DFT results

In2Ga2Al3Sb7 (P1), substitutional Si impurity at the Sb site (Si_{Sb}) (site 3 of 7), 1 in 14; LDA (remark: doubtful: it includes the strain energy of another functional's geometry); substitution energy: 0.93 eV
Cu2CoBr4 (101) surface (I-42m), 9.9 Å film; PBEsol+DMFT; maximum PM-phase persistent d-shell moment: 2.898 μ_B; largest instantaneous d-shell magnetic moment: 2.919 μ_B
MoBiF6 (10-10) surface (R-3), 4.9 Å film; PBEsol; VBM depth below vacuum: 4.75 eV
Zn4Hg4SeSTe6 (Cm); Stillinger-Weber (force field); volume per atom: 29.1 Å³/atom